Calculated properties

formula & case & method & remark & result \\
\hline
a-InGaZnO$_4$ at a low density of 4.75 g/cm³ & O atom (bonded to 2 Ga and 1 Zn; 3.38 Å from the defect) at an O vacancy holding two H (charge +2; as one H on metal and a hydroxyl; the missing O was bonded to 2 In and 1 Zn; nearest metals In at 2.0 Å, Zn at 2.5 Å, Zn at 2.8 Å, Zn at 3.7 Å and Ga at 4.0 Å) & HSE06 on r²SCAN geometries & such values missed their lab check; a learned potential made the glass; includes a lasting rearrangement of the glass & quadrupole coupling C_Q of ¹⁷O 4.35 MHz \\
amorphous mixed oxide of indium, gallium and zinc in the atomic proportions 4:1:1 & O atom (bonded to 1 In, 1 Ga and 2 Zn at 1.92 to 2.18 Å), no defects, quench #3 & DFT (r2SCAN) & such values missed their lab check; a learned potential made the glass & quadrupole coupling C_Q of ¹⁷O -1.84 MHz; field-gradient asymmetry η 0.76 \\